Calculated properties

pristine Mo(110), C atom (bonded to 3 H and C) of intact adsorbed Pt(MeCp)Me3, areal coverage of 0.89 per square nanometer
functional: r²SCAN+rVV10
remark: partly dissociated, with a bond stretched by over 18%
shortest C–H bond: 1.09 Å
maximum bond distance r<sub>max</sub>(C–H): 1.11 Å
C–C bond length: 1.50 Å
height above the topmost non-hydrogen atom of the adsorbate-free surface: 2.9 Å

alpha-Al2O3 (R-3c), F on O's site next to Y on Al's site, charge -1, atom: Y with 6 O at 2.11 to 3.01 Å and 1 F at 2.14 Å, part of the defect
functional: r²SCAN ΔSCF
remark: such values missed their lab check, which had only other elements
Y 3d binding energy minus that of yttrium substituting for aluminum in charge state 0: -1.25 eV
initial-state Y 3d binding-energy shift with respect to the Y_Al defect with charge 0: -0.69 eV
final-state component of the Y 3d CLS (vs. Y_Al with q = 0): -0.56 eV

atomic Br adsorbed on Si-terminated TaSi2(10-12) precovered with 3.9 Cl per nm², 1.53 nm² cell
functional: rev-vdW-DF2
minimum bond length from adsorbed-species bromine to surface silicon: 2.38 Å
minimum bond length from adsorbed-species bromine to surface tantalum: 2.83 Å

interstitial Bi in amorphous Ta<sub>50</sub>N<sub>32</sub>O<sub>18</sub>, seeded in the largest open-volume sites and relaxed, site-averaged
functional: PBEsol on r²SCAN geometries
remark: not checked against measurements; a learned potential made the glass
solution energy referenced to bulk Bi: 1.63 eV

zinc oxide, substitutional Pd impurity at the Zn site (Pd<sub>Zn</sub>), charge 0, spin 1, about Cs symmetry, nucleus: O with 3 Zn at 1.97 Å and 1 Pd at 2.14 Å, 2.14 Å from the atom with the most spin, mean of 2 alike
functional: DD-PBE0 on HSE06 geometries
¹⁷O hyperfine coupling (A<sub>xx</sub> + A<sub>yy</sub> + A<sub>zz</sub>)/3: -34.5 MHz
¹⁷O dipolar hyperfine coupling T (A∥ = a<sub>iso</sub> + 2T): -13.3 MHz
quadrupolar coupling constant χ of oxygen-17: -2.00 MHz
atomic spin population (Voronoi partitioning): 0.164 electrons

the aqueous cleavage of the Si-N bond of Si(SiH3)(NH2)2-NHSiH3 (a cluster model of silicon-rich nitride) by HF with H3O⁺, 3 further explicit waters, etchant at 1 mol/L, its parts already together, associative path
functional: ωB97M-V/C-PCM//B3LYP-D4
remark: this method missed its lab check
relative Gibbs energy of TS1 (Si-O formation, 25 °C, separated reactants taken as zero): -24.2 kJ/mol
ΔG of the first intermediate (adduct) vs. separated reactants at 25 °C: -37.6 kJ/mol
free-energy change from the separated reactants to the third transition state at 25 °C (formation of the Si-F bond and transfer of 2 H): -41.9 kJ/mol

gaseous WF5(NHtBu), name: (tert-butylamido)pentafluorotungsten
functional: binary-encounter-Bethe (BEB) theory on G0W0 levels//ωB97X-D3(BJ)
remark: not checked against measurements
total electron-impact ionization cross section at 12 eV: 0.108 Å²
total electron-impact ionization cross section at 15 eV: 0.976 Å²
total electron-impact ionization cross section at 20 eV: 5.11 Å²
total electron-impact ionization cross section at 30 eV: 12.5 Å²
total electron-impact ionization cross section at 50 eV: 19.6 Å²
total electron-impact ionization cross section at 70 eV: 22.1 Å²

AlAs (F-43m) with Te on 3.12% of the As sites (6.8×10²⁰ cm⁻³), periodic array of neutral dopants, at the undoped r2SCAN lattice, no spin-orbit coupling
functional: HSE06 on r²SCAN geometries
remark: this method missed its lab check
optical mass for the same number of electrons added to the frozen bands of the undoped host: 0.398 m_e
unscreened plasmon energy of the undoped host at matched electron density in the rigid-band approximation (RBA): 1.54 eV

splitting of surface-bound CH<sub>3</sub> into surface-bound CH<sub>2</sub> and one hydrogen adatom on the molybdenum/silicon-terminated (110) face of tetragonal MoSi<sub>2</sub>
functional: rev-vdW-DF2
remark: not checked against measurements
reaction energy for separately adsorbed reactants and products: -0.06 eV

inward diffusion of N at the Al-terminated θ-CuAl2(001) surface, the most weakly bound atom of an adsorbed layer of 5.5 N atoms/nm² (4 per cell), with the others left on the surface, from its most stable site up to 2.15 Å deep to that 2.15 to 5 Å deep
functional: RPBE on rescaled rev-vdW-DF2 geometries
remark: not checked against measurements; a whole plane shifted sideways, so it may depend on the slab's size
overall activation energy (no ZPE): 0.92 eV

SiO<sub>2</sub>(101) (α-cristobalite, single SiOH: 4.9 nm⁻²), O atom (in C8H23OSb2Si2; bonded to C and Sb; accepting an H bond from O) of the adsorbed product of the step O-Sb(OEt)2* + Sb(SiMe3)3 → O-Sb(OEt)(Sb(SiMe3)2)* + SiMe3(OEt) (earlier: Sb(OEt)3 binds at O-H and loses OEt as EtOH), areal coverage of 0.61 per square nanometer
functional: r²SCAN on r²SCAN+rVV10 geometries
remark: the product may have lower forms; less sure, as electrons probably drifted into a level that the hole pulls down
Bader charge of O with the core hole (hole charge included): -0.71 e
Bader electron gain ΔN of the adsorbate in response to core ionization (overestimates the transferred charge): 0.13

reactant complex of the gas-phase oxidative addition Pt(acac)2 + N2H4 → Pt(acac)2(NH2)2, singlet; acac: acetylacetonate
functional: r²SCAN-D4//ωB97X-D3(BJ)
remark: not checked against measurements
enthalpy minus the summed enthalpies of the isolated reactants, all at 298 K: -24.3 kJ/mol

the aqueous conversion of [Sn(C2H3O2)2(OH)2(H2O)2] (octahedral, singlet, ligand bound by 2 carboxyl O) to [Sn(C2H3O2)2(OH)2] (octahedral, singlet, ligand bound by 4 carboxyl O), balanced by liquid water; ligand, in any protonation state: acetate
functional: r²SCAN-D4/SMD//B3LYP-D4 with no outer waters
remark: not checked against measurements
ΔG⦵ at 25 °C: -1.2 kJ/mol

Ga<sub>2</sub>O<sub>3</sub> in the amorphous state, O atom (neighbours Ga at 1.89 Å (which has 4 O), Ga at 1.91 Å (4 O), Ga at 2.01 Å (5 O); 1.68 Å from the defect) at an O vacancy (charge +2; the missing O was bonded to 3 Ga; nearest metals Ga at 1.6 Å, Ga at 2.0 Å, Ga at 2.1 Å, Ga at 3.6 Å and Ga at 3.6 Å), broadened by 1 eV, energy scale aligned to the experimental peak of ZnO
functional: r²SCAN with a full core hole
remark: not checked against measurements; a learned potential made the glass; includes a lasting rearrangement of the glass
cross section at the 1st of 2 maxima in the O K-edge NEXAFS spectrum: 1.17 Mb
σ<sub>peak</sub> (O K-edge, 2nd of 2 peaks): 0.53 Mb

amorphous oxide with a metal composition of In:Ga:Zn = 2:1:3, O atom (bonded to 1 Ga and 3 Zn; 3.15 Å from the defect) at an O vacancy (charge 0; the missing O was bonded to 3 In and 1 Zn; nearest metals Zn at 1.9 Å, In at 1.9 Å, In at 2.1 Å, In at 2.3 Å and Ga at 3.3 Å)
functional: DFT-r2SCAN
remark: not checked against measurements; a learned potential made the glass; with the core hole its sign may differ
O 1s XPS binding energy shift (initial-state approximation) referenced to the mean of all O sites in the defect-free film: 0.45 eV
change in the atom's initial-state O 1s binding energy on introducing the defect: 0.09 eV

fluorinated monoclinic HfO<sub>2</sub>(-111) surface (18.3 F/nm²), C atom (bonded to 3 H and Al; one of 2 alike) of intact adsorbed AlMe2Cl, areal coverage of 0.76 per square nanometer
functional: r²SCAN+rVV10
remark: the surface is metastable, as it has a lower form; a bond of the surface opens
C–H bond length: 1.09 Å
C–Al bond length: 1.93 Å
height above the topmost non-hydrogen atom of the adsorbate-free surface: 2.1 Å

an adlayer of Cp on Ir(100), 1.19 nm² cell
functional: r²SCAN+rVV10//rev-vdW-DF2
remark: not checked against measurements
integral formation energy per adsorbate at 0.8 nm⁻², CH<sub>4</sub>(g)/H<sub>2</sub>(g) references: 3.26 eV
integral formation energy per adsorbate at 1.7 nm⁻², CH<sub>4</sub>(g)/H<sub>2</sub>(g) references: 3.32 eV
integral formation energy per adsorbate at 2.5 nm⁻², CH<sub>4</sub>(g)/H<sub>2</sub>(g) references: 3.45 eV
integral formation energy per adsorbate at 3.4 nm⁻², CH<sub>4</sub>(g)/H<sub>2</sub>(g) references: 3.51 eV

near-interface Si dangling-bond defect in SiO<sub>2</sub>/Si(001) (three Si neighbors) after substitution of N for the undercoordinated atom, 0.8 Å on the silicon side of interface no. 2
functional: DFT-HSE06
remark: one site in one model; this method missed its lab check
A<sub>iso</sub>(29Si) of the atom with the highest spin population, q = -1: -489.8 MHz

MoO2 adsorbed on Si-terminated Mo3Si(110) precovered with 14.8 Si per nm², 1.35 nm² cell
functional: r²SCAN+rVV10//rev-vdW-DF2
remark: the same calculation in rev-vdW-DF2 missed its lab check on clean surfaces; the surface itself rearranges; a ligand has nearly left the adsorbed molecule; the layer has a lower arrangement that the search missed
binding energy to the surface (negative if bound): -5.46 eV
weakening of adsorption relative to the clean surface (positive if weaker): 0.47 eV

amorphous Ga-Zn-O with Ga:Zn = 5:1, O atom (bonded to 3 Ga at 1.82 to 2.01 Å), undefected host, quenched structure no. 3
functional: DFT-r2SCAN
remark: such values missed their lab check; a learned potential made the glass
¹⁷O NMR quadrupolar coupling parameter C_Q: 6.83 MHz
electric-field-gradient (EFG) asymmetry η: 0.38

oxidative addition Ni(CO)<sub>3</sub>(g) + Cl<sub>2</sub>(g) → NiCl<sub>2</sub>(CO)<sub>3</sub>(g)
functional: PBE0-D3(BJ)//ωB97X-D3(BJ)
remark: the same calculation in ωB97M-V missed its lab check on transition metals' reaction enthalpies
H(products) − H(reactants) at 298 K: -163.0 kJ/mol

cubic RuTi (No. 221), vacancy-mediated migration of Ca, replacing titanium, with a titanium-site vacancy as its partner
functional: optB86b-vdW on r²SCAN geometries
remark: the same calculation in r2SCAN missed its lab check; may not be converged with the cell's size; an upper bound
diffusion activation energy at constant vacancy concentration: 2.63 eV

γ-InSe (R3m) doped with As on 2% of the Se sites (3.4×10²⁰ cm⁻³), 3D bulk layered phase, charge-neutral ordered dopants, site bonded to 3 In, lower half of its layer along z, undoped r2SCAN+rVV10 cell, 3m dopant site, no spin-orbit
functional: r²SCAN on r²SCAN+rVV10 geometries
remark: not checked against measurements; another form is close in energy, and other methods may prefer it
hole–dopant scattering potential (rms matrix element × cell volume) for states 0.62 Å⁻¹ apart and 0.27 eV from the band edge: 240 eV Å³

p(2×2) asymmetric-dimer reconstruction of clean Si(100), Mg atom (in C5H5Mg; bonded to 5 C, and to 2 Si of the surface) of the adsorbed product of the step MgCp2 → Mg(C5H5)* + C5H5*, areal coverage of 0.85 per square nanometer
functional: r²SCAN ΔSCF on r²SCAN+rVV10 geometries
remark: its lab check passed, but had no case like this; its calibration, in a metal, may not carry over; the product may have lower forms
Mg 2p3/2 BE (vs. E<sub>vac</sub> of the adsorbate-free surface, one-point calibration to experiment): 55.18 eV

N<sub>2</sub>H<sub>4</sub>(ads) on Rh(211) precovered with cyclopentadienyl (Cp) groups at 1.7 per nm², A = 1.78 nm²
functional: rev-vdW-DF2
remark: this method missed its lab check on clean surfaces; the search may have missed a lower arrangement of the layer
binding energy to the surface (negative if bound): -1.46 eV

AuAl2 (Fm-3m), S trapped at a vacancy of Au, S next to 8 Al
functional: DFT-r2SCAN
energy quantum of the softest of the three localised sulfur vibrations with the host held fixed: 12 meV
S LVM energy (middle of 3 modes, fixed host): 12 meV
vibrational quantum hν of S in a rigid host (stiffest of three modes): 12 meV

gallium nitride, complex formed by a substitutional P impurity at the N site and an interstitial H atom (P<sub>N</sub>–H<sub>i</sub>), net magnetization 1 μB (q = 0), 0 μB (q = -1), metastable geometry for q = -1
functional: DFT-r2SCAN
remark: one charge is never the lowest (negative U); such values missed their lab check
full width at half maximum of the emission band at 0 K for hole capture at charge -1: 0.41 eV

amorphous In-Ga oxide (In:Ga = 1:5), Ga atom (bonded to 5 O at 1.83 to 2.02 Å), defect-free, quenched sample 3
functional: HSE06 on r²SCAN geometries
remark: such values missed their lab check; a learned potential made the glass
NQCC C_Q for Ga-71: -15.4 MHz

cubic AlIr (No. 221), vacancy-mediated migration of Cd, replacing aluminum, with an aluminum-site vacancy as its partner
functional: DFT-r2SCAN
cadmium Bader net charge in the minimum-energy state: 0.52 e
Cd magnetic moment in the lowest-energy configuration: 0 μB
defect relaxation volume in the ground state: -1.1 Å³
closest Cd-Ir contact in the lowest-energy structure: 2.67 Å
closest Cd-Al contact in the lowest-energy structure: 2.97 Å

pristine Ta(110), ordered monolayer of the carboxylic acid C8H8O2 (R-COOH → RCOO* + ½ H2, R = benzyl), 3.72 × 10¹⁴ molecules/cm², 2 per cell
functional: rev-vdW-DF2
remark: this kind of calculation missed its lab check; such changes were mostly too negative; a carboxylate has bent over, and binds through its carbon too
Φ<sub>coated</sub> − Φ<sub>uncoated</sub>: -1.13 eV

bare rutile TiO2(110), etch step *OH + *OH → *O + H2O(g) (H2O forming from OH and a neighbouring OH; once the site has reacted with 2 HCl), 1.15 nm² cell
functional: RPBE//r²SCAN+rVV10
remark: not checked against measurements; a better way to the gas may need less; sensitive to the slab's thickness; the initial surface may have a lower form
overall barrier including desorption (largest rise from any state to a later one): 1.15 eV

acetylacetone (enol) adsorbed on Ge(111), with one Cl on each top Ge atom, molecular adsorption, coverage 0.80 nm⁻²
functional: RPBE-D3//r²SCAN+rVV10
remark: not checked against measurements
ΔE<sub>ads</sub> (negative means binding): -0.36 eV